DFT results

Compound	Symmetry	Method	Result
Rb2CrSnCl6	I4/mmm	r2SCAN+U+rVV10	E<sub>f</sub> -1.6 eV atom⁻¹
Cs<sub>2</sub>TlNiO<sub>4</sub>	No. 36	r2SCAN+U	D<sub>calc</sub> 5.81 g/cc; formation energy with respect to competing phases 51 meV atom⁻¹
Th(AsO<sub>4</sub>)Cl	No. 129	HSE06	computed bandgap 6.5 eV
Bi<sub>3</sub>Se<sub>4</sub>Br	No. 12	r2SCAN+rVV10	magnetic moment 0.0 μB per atom